aluminum (Fm-3m), S substituting for Al at the unstable stacking fault for 1/6[11-2] slip on (111) | r2SCAN meta-GGA | d_min(S–X) at the site nearest the fault plane, X = any neighboring atom: 2.313 angstrom | S nearest-neighbour distance far from the fault plane: 2.388 angstrom | ΔV_rel at a site remote from the fault plane: 6.6 Å^3
gas-phase reaction [Au(Me-amd)]2 → 2 Au(Me-amd), Me-amd: N,N'-dimethylacetamidinato | a collision-limit estimate on PBE0-D3(BJ) (remark: not checked against measurements) | common logarithm of an upper bound on the high-pressure-limit rate constant in s⁻¹ at 200 °C: -30.5 | common logarithm of an upper bound on the high-pressure-limit rate constant in s⁻¹ at 300 °C: -21.5 | common logarithm of an upper bound on the high-pressure-limit rate constant in s⁻¹ at 400 °C: -15.1
gaseous HfEtCl, name: chloro(ethyl)hafnium | binary-encounter-Bethe (BEB) theory on Hartree-Fock orbitals with an ωB97M-V threshold (remark: not checked against measurements; Hartree-Fock's electronic state may differ from DFT's; the spin-orbit correction may lower a closed shell slightly too much) | peak electron-impact total ionization cross section (TICS): 14.0 Å² | electron energy at which the ionization cross section peaks: 64 eV
step with initial state cyclo[C(CH3)(NCH3)N(CH3)Si]* and final state SiC(CH3)(NCH3)2* on Ru (10-11) | harmonic transition-state theory on RPBE//rev-vdW-DF2 (remark: only an estimate, as no saddle converged; further bonds break past the saddle) | log10 of the reverse rate constant in s⁻¹ at 300 °C: 5.7
TiN(100) (clean surface), Ru atom (in C5H5Ru; bonded to 5 C, and to N of the surface) of the adsorbed product of the step RuCp2 → Ru(C5H5)* + C5H5*, areal coverage of 0.86 per square nanometer | RPBE ΔSCF on r²SCAN+rVV10 geometries (remark: its lab check passed, but had no case like this; its calibration, in a metal, may not carry over; the product may have lower forms; less sure for a transition metal in a compound) | E_B(Ru 3d5/2) (E_F = 0, calibrated to one experimental line): 279.54 eV
amorphous HfO2 with 6.7 F/nm², ligand transfer F* + AlH(CH3)2 → H* + AlF(CH3)2, which hands H to a top Hf atom (originally bonded to 5 F and 1 O), periodic surface cell, 1.19 nm² in area | transition-state theory on r²SCAN+rVV10 (remark: this method missed its lab check on barriers; a higher saddle may lie on the way; a lower path may exist; one patch of a glass that a learned potential made; the barrier may be largely the molecule's release from another site; the products lie above the transition state; the surface is metastable, as it has a lower form) | log10 of the surface reaction rate constant in s⁻¹ at 150 °C, from the adsorbed state: -1.4 | log10 of the surface reaction rate constant in s⁻¹ at 250 °C, from the adsorbed state: 1.2 | log10 of the surface reaction rate constant in s⁻¹ at 350 °C, from the adsorbed state: 2.9
a-InGaO (In:Ga = 1:5), O atom (neighbours Ga at 1.81 Å (which has 4 O), Ga at 1.85 Å (4 O), In at 2.15 Å (5 O); 2.57 Å from the defect) at interstitial H (charge 0; as H on metal; nearest metals Ga at 2.2 Å, Ga at 2.9 Å, In at 3.1 Å, Ga at 3.3 Å and Ga at 3.3 Å) | LAK on r²SCAN geometries (remark: a learned potential made the glass; the structure isn't a minimum in HSE06; this form is never the stable one in HSE06) | atomic s spin population ρ_s in the PAW sphere: 0.003 electrons | p-orbital spin population in the atom's PAW sphere: 0.044 electrons
gaseous tris(methylcyclopentadienyl)yttrium (Y(MeCp)3), C atom (bonded to 3 C and Y; one of 3 alike), isolated molecular species | r²SCAN ΔSCF on r²SCAN+rVV10 geometries (remark: its lab check passed, but lacked some of these elements) | C 1s binding energy (referenced to the vacuum level, calibrated to one measured line): 289.73 eV | ΔBE(C 1s) vs. gas-phase CH4 (reference C bonded to 4 H): -1.11 eV | C 1s binding-energy shift excluding final-state relaxation, relative to C coordinated to 4 H in gaseous CH4: 0.70 eV | final-state term of ΔBE(C 1s) vs. gas-phase CH4 (reference C bonded to 4 H): -1.81 eV